When HgZn3Se4 (P3m1) is calculated with PET-OMat-S+D3(BJ) (machine-learned potential), the bulk modulus is 57 GPa.
We ran SevenNet-l3i5 (machine-learned potential) on Na4RuIrO6 (C2) and found that its bulk modulus is 93 GPa.
When ZrO2 (P42/nmc) is calculated with SevenNet-0 (machine-learned potential), the bulk modulus is 152 GPa. As measured, ZrO2 (phase not stated) has a bulk modulus of 212 GPa.
When Mg7S5Se2 (I-4m2) is calculated with PBEsol, the bulk modulus is 53 GPa.